crystal & case & functional & remark & log10 of the barrier-crossing rate in s⁻¹ per vacant site from the gas phase at 100 °C and 1 Torr & log10 of the barrier-crossing rate in s⁻¹ per vacant site from the gas phase at 200 °C and 1 Torr & log10 of the barrier-crossing rate in s⁻¹ per vacant site from the gas phase at 300 °C and 1 Torr & log10 of the barrier-crossing rate in s⁻¹ per vacant site from the gas phase at 400 °C and 1 Torr & log10 k for the surface reaction of the adsorbed reactant (k in s⁻¹, 100 °C) & log10 k for the surface reaction of the adsorbed reactant (k in s⁻¹, 200 °C) \\
\hline
(101) surface of α-cristobalite SiO$_2$ with 4.9 Q³ silanols per nm² & reaction O-Si(SiCl3)Cl2* + H2O2 → O-Si(SiCl3)Cl(OOH)* + HCl (co-reactant's ligand exchange; following O-H* + Si2Cl6 → O-Si(SiCl3)Cl2* + HCl; the grafted Si is bonded to one O of the surface; SiCl3 = trichlorosilyl), 1.63 nm² surface cell & transition-state theory on HSE06-D3(BJ)//r2SCAN+rVV10 & r2SCAN+rVV10 missed its lab check on barriers & -4.1 & -3.1 & -2.5 & -2.0 & 0.2 & 2.6 \\